When the N_{O}–H_{i} pair in β-Ga2O3 (space group #12) is calculated with PBE0, the pair binding energy for N_{O}^2+ + H_{i}^+ ⇌ (N_{O}–H_{i})^3+ (positive means attraction) is -0.56 eV, the pair binding energy for N_{O}^+ + H_{i}^+ ⇌ (N_{O}–H_{i})^2+ (positive means attraction) is -0.22 eV and the pair binding energy for N_{O}^- + H_{i}^+ ⇌ (N_{O}–H_{i})^0 (positive means attraction) is 1.54 eV.
When a La_{Sr} center in cubic La2SrO4 (space group #227) (at the allowed chemical potentials that minimize its formation energy) is calculated with r2SCAN with HSE06 band edges (remark: further charges may be stable), the formation energy (E_F = E_g/2) is -1.56 eV.
We ran r²SCAN on a (100)-oriented orthorhombic VGaMg2N4 surface (space group #31) (outermost layer a half layer of Mg2N2, subsurface GaVN2, Mg2N2 and GaVN2, from the bulk band edges) and found that its VBM depth below vacuum is 4.82 eV.
When a C_{O} center in orthorhombic W2O11P2 (space group #62) (4c lattice site at (0.33, 0.25, 0.52) in reduced coordinates) is calculated with r2SCAN with HSE06 band edges, the (+/2+) charge transition level above the VBM is 2.54 eV, the (+/2+) charge transition level below the CBM is 1.42 eV, the (0/+) charge transition level above the VBM is 3.09 eV and the (0/+) charge transition level below the CBM is 0.87 eV.
We ran HSE on the (311) surface of Y2ZnO4 (space group C2/m) (ending in 2 Y over ZnO4, from the bulk band edges) and found that its E_vac − E_CBM is 1.23 eV.
We ran PBE0 on C on N's site next to S on N's site in wurtzite AlN (space group P63mc) (remark: at or just beyond a band edge in HSE06) and found that its (-/0) charge transition level above the VBM is 6.08 eV and its (-/0) charge transition level below the CBM is 0.24 eV.
When a (010)-oriented orthorhombic AlAu2U surface (space group #62) (outermost layer UAl, subsurface Au and, on the other side, outermost layer Au, subsurface Au) is calculated with r²SCAN, the averaged surface energy E_surf is 1.36 J/m² and the half the trace of the mean surface stress tensor (tensile positive) is 0.0 N/m.
When the (100) surface of HfV2O7 (space group Pa-3) (ending in O over V, from the bulk band edges) is calculated with HSE, the VBM depth below vacuum is 10.05 eV.